First-principles data

r²SCAN+rVV10 gives P63/mmc Ti(0001) on Fd-3m C(111) a shortest interatomic distance across the interface of 2.07 Å.
r²SCAN with HSE06 band edges predicts that Ba on a Ge (110) substrate has an electron Schottky barrier of 0.597 eV and a hole Schottky barrier of 0.0554 eV.
HSE06 + SOC gives an InGaAs (12.5% In)/In0.25Al0.375Ga0.375As0.75P0.25 heterostructure, (001) orientation, at the in-plane lattice constant of GaAs a conduction band offset ΔEc (positive if lower in In0.125Ga0.875As) of 0.374 eV, a valence band offset ΔEv (positive if lower in In0.25Al0.375Ga0.375As0.75P0.25) of 0.311 eV, a calculated Eg(In0.125Ga0.875As) of 1.09 eV and a calculated Eg(In0.25Al0.375Ga0.375As0.75P0.25) of 1.77 eV.
r²SCAN gives Sm on a CdS (0001) substrate an interfacial energy σ of -3.96 J m-2.
r²SCAN+rVV10 gives a TmN (100)/MgSb2O6 (100) stack a work of separation of 1.31 J m-2, a shortest interatomic distance across the interface of 2.15 Å and a dipole potential step across the interface of -3.80 eV.
HSE06 + SOC predicts that a Ge/SiGe (65.625% Ge) heterostructure, (001) orientation, at the in-plane lattice constant of Ge has a conduction band offset ΔEc (positive if lower in Ge) of -0.179 eV, a valence band offset ΔEv (positive if lower in Si0.34375Ge0.65625) of 0.200 eV, a calculated Eg(Ge) of 0.716 eV and a calculated Eg(Si0.34375Ge0.65625) of 0.737 eV.
r²SCAN+rVV10 with HSE06 band edges predicts that Pt2B (0001) on top of Cu2O (111) (remark: this method failed a lab check: a barrier's change between two metals on one substrate) has an electron Schottky barrier of 0.969 eV and a hole Schottky barrier of 0.983 eV.
r²SCAN+rVV10 gives a ScPtSb (100)/KBr (100) stack, fit 2 a work of separation of 0.619 J m-2, a shortest interatomic distance across the interface of 3.12 Å and a dipole potential step across the interface of 2.29 eV.
r²SCAN+rVV10 with HSE06 band edges gives P41212 MgAs4(100) on R3m BaTiO3(11-20) a valence band offset ΔEv (positive if lower in BaTiO3) of 2.35 eV and a conduction band offset ΔEc (positive if lower in BaTiO3) of 0.0835 eV.
r²SCAN+rVV10 gives a V3S (110)/Er (10-11) stack a work of separation of 2.53 J m-2, a shortest interatomic distance across the interface of 2.64 Å and a Φ(V3S) − Φ(Er) of 0.786 eV.
r²SCAN+rVV10 with HSE06 band edges gives an InSb (110)/hexagonal BN (0001) heterostructure a valence band offset ΔEv (positive if lower in BN) of 2.21 eV and a conduction band offset ΔEc (positive if lower in BN) of -3.09 eV.
r²SCAN+rVV10 gives a TaB2 (10-12)/In2Si2O7 (010) stack (remark: this method failed a lab check: work of separation) a work of separation of 3.02 J m-2.